First-principles data

RbGeF2Cl (space group P2_1/m), oxygen-on-chlorine substitution (OCl), 1 out of 6; hybrid DFT (HSE06); theoretical largest spacing between adjacent energy levels near the Fermi level: 2.356 eV; theoretical occupied-unoccupied gap: 1.981 eV; net spin magnetic moment per cell: 1 μ_B; largest local spin magnetic moment μ_spin: 0.196 μ_B
SnAu5Y6 (space group Cmmm); DFT (r2SCAN); DOS near E_F (about ±0.4 eV): 0.599 states/eV per atom
InSb2Se (100) surface (space group P-1), thickness t = 8.0 Å; TASK; theoretical direct band gap: 0.949 eV
ScMg2As2 (space group P-3m1); hybrid DFT (HSE06); theoretical band-gap energy: 0.00 eV
Bi3SbSeTe5 (space group Cm), neutral vacancy on the bismuth sublattice (VBi) (site 2 of 3), calculated in a cell of 30 atoms; HSE06+D3(BJ) (remark: doubtful: the moment doesn't fit the electron count, so bands are partly filled on this k-mesh); theoretical largest spacing between adjacent energy levels near the Fermi level: 0.477 eV; theoretical occupied-unoccupied gap: 0.000 eV; net spin magnetic moment per cell: 2.5 μ_B; largest local spin magnetic moment μ_spin: 0.284 μ_B
Ni2PdZr2, slab cut parallel to the (100) plane, thickness ≈ 10 Å, indices referred to the ordered cell, Fe substituted for the outermost Ni; hybrid DFT (HSE06) (remark: doubtful); work function Φ: 3.58 eV
RhNaSe2 (space group R-3m), nickel-on-rhodium substitution (NiRh), 1 out of 7; DFT (LDA) (remark: doubtful: it includes the strain energy of another functional's geometry); substitution energy: 0.83 eV
IrO2 (iridium oxide) (space group P4_2/mnm), beryllium-on-iridium substitution (BeIr), 1 out of 8; MS2 (remark: doubtful: it includes the strain energy of another functional's geometry); substitution energy: -2.66 eV
CuAlSSe (space group Cc); DFT (r2SCAN); mean atomic volume: 19.9 Å^3/atom
Ta3HfC2As2 (11-20) surface (space group P3m1), thickness t = 8.3 Å; PET-OMat-S (machine-learned potential); E_surf: 2.08 J m-2
Mg2Ir5B2As (space group P4/mbm), neutral Mg-on-Ir antisite (14-fold site), 40-atom cell, from the pure elements; DFT-PBEsol; formation energy: 0.86 eV
MoZr3C2N2 (010) surface (space group Cm), thickness t = 8.0 Å; rev-vdW-DF2; DOS near E_F (about ±0.2 eV): 0.441 states/eV per atom